SevenNet-0 (machine-learned potential) gives cubic Fe1 Pd7 [Fm3̄m, No. 225] ((110)-plane biaxial strain: +1.5%) a volume of 15.4 Å³/atom. HISS predicts that tetragonal Nb8 Re1 [I4/mmm, No. 139] has a volume of 17.4 Å³/atom.